Calculated properties

rhombohedral KAsF₆ [R3̄]
functional: HSE
calculated direct gap E_g^dir: 8.53 eV
density: 2.52 g/cm3
energy above the convex hull of competing phases: -235 meV atom⁻¹

tetragonal In₂AlAs₃ [I4̄m2]
functional: HSE
calculated direct gap E_g^dir: 1.13 eV

orthorhombic Pb(OH)₂ [Pnnm]
functional: HSE
calculated direct gap E_g^dir: 3.69 eV

FeSbS [P21/c]
functional: HSE
calculated direct gap E_g^dir: 1.66 eV